DFT results

Li₃Pt₃As₂(001) slab (Cmcm, no. 63), sites: 1 by RPA, on RPBE's structures → adsorption energy ΔE_ads of S at the random-phase approximation (RPA) level -0.92 eV
LiPd₃(111) slab (Pm3̄m, no. 221), sites: 1 by RPA, on RPBE's structures → adsorption energy ΔE_ads of S at the random-phase approximation (RPA) level -1.80 eV
NdCu₂Sn₂(100) slab (C2/m, no. 12), sites: 1 by RPA, on RPBE's structures → adsorption energy ΔE_ads of S at the random-phase approximation (RPA) level -1.29 eV